non-crystalline SiO2 with 4.1 surface OH groups per square nanometer, H2 adsorbed on a full inhibitor layer of pivalic acid (bound by tBuCOOH + OH* → C5H9O2* + H2O; 2.8 per nm²), 1.45 nm² cell by r2SCAN+rVV10 (remark: this method missed its lab check on layers' densities and losses; one patch of a glass that a learned potential made; the slab has a lower form) → non-dissociative adsorption energy (negative if bound) -0.11 eV